First-principles data

* 1T-niobium disulfide: rVV10 DOS within ~0.2 eV of E_F 0.651 states/eV per atom, average Fermi velocity 4.137 10⁵ m/s, VRH shear modulus G 30.10 GPa, modulus of elasticity (Hill average) 74.47 GPa, ΔE (vs. R3m phase) 21.23 meV atom⁻¹, Poisson's ratio from the Hill-averaged bulk and shear moduli 0.237
* Fe13CoIr2 [P4/mmm]: rev-vdW-DF2 computed E_gap 0.00 eV
* CuScSeTe [R3m]: B3PW91 computed E_gap 1.12 eV
* Zr₂W₂N₃ [C2/m], ε_[100] = +0.8%, uniaxial: PET-OMat-S (machine-learned potential) atomic volume 12.6 Å^3/atom
* Rb4Te3Se [Pm], +1.5% biaxial strain in the (001) plane: M08-HX computed E_gap 3.89 eV
* InGe₂Te₃ [Immm]: HISS+SOC DOS within ~0.2 eV of E_F 0.289 states/eV per atom
* Ga₆AlP₆As [R3m], under 3 GPa pressure: PBEsol atomic volume 19.8 Å^3/atom
* CrBrI₂ [Cmcm]: HSE06 (remark: not the ground state; doubtful: it includes the strain energy of another functional's geometry) ΔE_f -0.87 eV per atom